DFT (PBEsol) gives anatase TiO2 with 1 Er for Ti and 1 F for O in 16 formula units (lowest arrangement found, stress-free, space group Pm) (remark: not checked against measurements) a frequency of the lowest optical mode at Γ in the 48-atom cell without LO-TO splitting of 59 cm⁻¹ and a maximum zone-center optical frequency ω_max for the 48-atom cell excluding LO-TO splitting of 825 cm⁻¹.
DFT (PBEsol) predicts that (La, P) co-doped anatase TiO2 (1 La_Ti + 1 P_Ti in 16 f.u.) (lowest-energy config. found, stress σ = 0, s.g. P1) (remark: not checked against measurements) has a frequency of the lowest optical mode at Γ in the 48-atom cell without LO-TO splitting of 42 cm⁻¹ and a maximum zone-center optical frequency ω_max for the 48-atom cell excluding LO-TO splitting of 1015 cm⁻¹.
DFT (PBEsol) predicts that a superlattice of alternating (110) layers of perovskite SrTiO3 and CaTiO3 (3 and 1 cation planes in turn, stress-free, space group Pnc2) (remark: not checked against measurements) has a frequency of the lowest optical mode at Γ in the 80-atom cell without LO-TO splitting of 58 cm⁻¹ and a maximum zone-center optical frequency ω_max for the 80-atom cell excluding LO-TO splitting of 815 cm⁻¹.
DFT (PBEsol) gives (La, Li) co-doped BaZrO3 perovskite (1 La and 1 Li on Ba sites per 8 f.u.) (most stable configuration found, stress-free, Pm symmetry) (remark: not checked against measurements) a frequency of the lowest optical mode at Γ in the 40-atom cell without LO-TO splitting of 37 cm⁻¹ and a maximum zone-center optical frequency ω_max for the 40-atom cell excluding LO-TO splitting of 786 cm⁻¹.